We ran rSCAN on SrPdH2 in R-3m and found that its hole eff. mass (directional harmonic avg.) is 0.378 m_e.

When tetragonal MgAs$_{2}$ in No. 98 is calculated with revTPSS, the hole eff. mass (directional harmonic avg.) is 0.279 m_e.

We ran r2SCAN on monoclinic AlInAuAgS$_{2}$Se$_{2}$ in No. 5 and found that its hole eff. mass (directional harmonic avg.) is 1.068 m_e and its Γ-point frequency of the computational cell's topmost phonon branch is 401.0 cm^-1.

When orthorhombic ordered CaSe$_{0.25}$Te$_{0.75}$ in No. 65 is calculated with r2SCAN, the hole eff. mass (directional harmonic avg.) is 0.395 m_e, the VRH shear modulus G is 28.27 GPa, the VRH Young's modulus is 69.40 GPa, the VRH Poisson's ratio is 0.228 and the longitudinal wave velocity of the polycrystalline aggregate is 4.386 km s⁻¹.

When trigonal GePb$_{2}$Te$_{3}$ in No. 164 is calculated with HSE06 (remark: doubtful), the hole eff. mass (directional harmonic avg.) is 0.105 m_e.

When trigonal ordered Hg$_{0.125}$Zn$_{0.875}$S$_{0.75}$Te$_{0.25}$ in No. 156 is calculated with WC (remark: doubtful: the gap is so narrow that the bands may be inverted), the hole eff. mass (directional harmonic avg.) is 0.245 m_e.

We ran PBEsol on monoclinic ScYLi$_{2}$SeS$_{3}$ in No. 6 and found that its hole eff. mass (directional harmonic avg.) is 0.705 m_e, its VRH shear modulus G is 33.49 GPa, its VRH Young's modulus is 83.03 GPa, its Γ-point frequency of the computational cell's topmost phonon branch is 332.4 cm^-1, its energy of mixing ΔE$_{mix}$ (reference states: Li$_{2}$YScSe$_{4}$ and Li$_{2}$YScS$_{4}$, both in space group P2/m) is 1.471 meV/atom and its VRH Poisson's ratio is 0.239.

When orthorhombic Y$_{4}$MgCaO$_{8}$ in No. 38 is calculated with r²SCAN+D3(BJ) (remark: doubtful), the hole eff. mass (directional harmonic avg.) is 1.534 m_e.

When trigonal TeAsCl in No. 156 is calculated with BEEF-vdW, the hole eff. mass (directional harmonic avg.) is 0.960 m_e, the VRH shear modulus G is 11.84 GPa, the VRH Young's modulus is 28.82 GPa, the single-crystal elastic constant C11 is 64.46 GPa and the single-crystal elastic constant C12 is 14.03 GPa.

When tetragonal CdLiAgSiS$_{4}$ in No. 82 is calculated with AK13, the hole eff. mass (directional harmonic avg.) is 1.584 m_e.

When tetragonal ordered Zr$_{0.5}$Ti$_{0.5}$PtSi in No. 115 is calculated with LDA, the hole eff. mass (directional harmonic avg.) is 0.609 m_e.

When Li2TeF6 in P-31m is calculated with r2SCAN, the hole eff. mass (directional harmonic avg.) is 1.415 m_e.

When tetragonal Tl$_{2}$SCl$_{4}$IBr in No. 107 is calculated with r2SCAN, the hole eff. mass (directional harmonic avg.) is 0.779 m_e.

We ran MS1 on tetragonal HgLiCsSe$_{2}$ in No. 119 and found that its hole eff. mass (directional harmonic avg.) is 0.492 m_e.

When Sr2CdO3 in Immm is calculated with SCAN+rVV10 (remark: doubtful), the hole eff. mass (directional harmonic avg.) is 1.143 m_e.

When rhombohedral Ba$_{3}$P$_{2}$Se$_{8}$ in No. 166 is calculated with r2SCAN, the hole eff. mass (directional harmonic avg.) is 0.572 m_e.

When tetragonal Cd$_{6}$S$_{3}$Se$_{2}$Te in No. 115 is calculated with PBEsol (remark: doubtful), the hole eff. mass (directional harmonic avg.) is 0.200 m_e.

When monoclinic ordered Mg$_{0.4}$Zn$_{0.2}$Cd$_{0.4}$S$_{0.4}$Te$_{0.6}$ in No. 8 is calculated with r2SCAN, the hole eff. mass (directional harmonic avg.) is 0.531 m_e, the Γ-point frequency of the computational cell's topmost phonon branch is 340.1 cm^-1 and the energy of mixing ΔE$_{mix}$ (reference states: Mg$_{2}$Cd$_{3}$S$_{2}$Te$_{3}$ and Mg$_{2}$Zn$_{3}$S$_{2}$Te$_{3}$, both in space group Imm2) is 7.335 meV/atom.

We ran vdW-DF-C09 on monoclinic ordered MgS$_{0.25}$Te$_{0.5}$Se$_{0.25}$ in No. 6 (remark: doubtful) and found that its hole eff. mass (directional harmonic avg.) is 0.451 m_e.

We ran HSE06+D3(BJ) on Bi3AsO4F4 in P1 (remark: doubtful) and found that its hole eff. mass (directional harmonic avg.) is 1.203 m_e.

We ran r2SCAN on beta-tin nitride (remark: doubtful) and found that its hole eff. mass (directional harmonic avg.) is 2.628 m_e.

When tetragonal ordered Mg$_{0.5}$Hg$_{0.25}$Zn$_{0.25}$Se in No. 115 is calculated with optB88-vdW, the hole eff. mass (directional harmonic avg.) is 0.347 m_e.

When BaSr2As2 in P-3m1 is calculated with PBEsol (remark: doubtful), the hole eff. mass (directional harmonic avg.) is 0.590 m_e.

When orthorhombic AgBTeSe in No. 24 is calculated with OFR2 (remark: doubtful), the hole eff. mass (directional harmonic avg.) is 0.653 m_e.